Calculated properties

Crystal; Space group; Functional; Result
orthorhombic CsZnUTe₃; Cmcm; r²SCAN+rVV10; "Bader volume averaged over Cs sites 39.5 Å³; Bader volume averaged over Zn sites 16.9 Å³; Bader volume averaged over U sites 24.0 Å³; Bader volume averaged over Te sites 47.6 Å³"
rhombohedral NiSc₂TiO₆; R3; r²SCAN+U; "electron DOS effective mass 11 mₑ; conduction band effective density of states Nc at 300 K 9.6e+20 per cm³; CB1–CB2 separation within the CBM spin channel 0.03 eV; mh* 13 mₑ; effective hole mass for density of states calculations 22 mₑ; effective density of states at the valence band edge at 300 K 2.6e+21 per cm³"
rhombohedral NiGaGe; R3̄m; DFT-r2SCAN; "abs. cross section per particle volume (small sphere in water, 400–700 nm) 12 μm²/μm³; abs. cross section per particle volume (small sphere in water, 700–1350 nm) 6.5 μm²/μm³"
Ba5IrSb2; Pnma; r²SCAN+rVV10; "shortest Ba–Ir bond length 2.97 Å; shortest Ba–Sb bond length 3.50 Å"